First-principles data

Compound & Space group & Functional & Remark & Energy relative to the composition-weighted average of ZrTiSe4 and ZrTiS4 in their P2/m forms [meV per atom] \\
\hline
ZrTiSe2S2 & #10 & SOGGA11 & doubtful: it includes the strain energy of another functional's geometry & -11.86 \\
Zr2Ti2Se5S3 & #8 & r²SCAN+D3(BJ) & - & -4.153 \\